## w-aluminium nitride, S_N–Si_Al, q = +1, point group Cs
r²SCAN results
mean Si–N distance (defect Si to 3 N neighbours): 1.781 Å
total magnetic moment (spin contribution): 1 Bohr magnetons